Calculated properties

| formula | space group | case | functional | remark | result |
|---|---|---|---|---|---|
| Ca<sub>2</sub>RhZn<sub>3</sub> | R-3m | - | PET-MAD-S 1.6 (machine-learned potential) | - | formation energy -0.43 eV/atom |
| Al<sub>4</sub>S<sub>4</sub>TeSe | Cm | -4.5% biaxial strain in the (100) plane, other dimensions held | rVV10 | without LO-TO splitting | highest zone-center phonon 512 cm-1 |
| Na<sub>2</sub>AsPS<sub>4</sub> | P1 | +1% uniaxial strain along [001] | DFT-LDA | - | calculated smallest direct gap 1.260 eV |
| CsBiS2 | R-3m | - | r2SCAN meta-GGA | - | volume 30.8 Å³/atom |